Si-terminated NiSi2(111) with subsurface interstitial F, areal fluorine concentration 2.0 nm⁻², lowest-energy configuration with the atom 2.58–5.16 Å below the surface by RPBE on rescaled rev-vdW-DF2 geometries (remark: the same calculation in rev-vdW-DF2 missed its lab check on pure metals) => solution energy E_sol of F relative to HF(g) − ½ H2(g) (E_sol < 0 exothermic) 2.59 eV, ΔE vs. F(ads) 3.92 eV
atomic oxygen occupying a subsurface interstice of the stepped Ru(10-15) facet, areal oxygen concentration 1.0 nm⁻², lowest-energy configuration with the atom 2.15–4.3 Å below the surface by rev-vdW-DF2 (remark: this method missed its lab check on pure metals) => O absorption energy relative to H2O(g) − H2(g) (negative if exothermic) 3.18 eV, ΔE vs. O(ads) 4.03 eV
interstitial carbon impurity just beneath the (111) face of iridium, areal carbon concentration 1.7 nm⁻², lowest-energy configuration with the atom 2.15–4.3 Å below the surface by rev-vdW-DF2 (remark: this method missed its lab check on pure metals) => E_abs (C reference: CH4(g) − 2 H2(g), exothermic if < 0) 3.48 eV, ΔE vs. C(ads) 2.01 eV
S incorporated interstitially just under the mixed Al–Sc termination of Al3Sc(111), 1.1 × 10¹⁴ S atoms/cm², most stable position down to a depth of 2.15 Å by r²SCAN+rVV10 on rescaled rev-vdW-DF2 geometries (remark: the same calculation in rev-vdW-DF2 missed its lab check on pure metals; metastable, as a structure with a displaced host atom lies over 1 eV lower) => S absorption energy relative to H2S(g) − H2(g) (negative if exothermic) 0.58 eV, ΔE vs. S(ads) 2.86 eV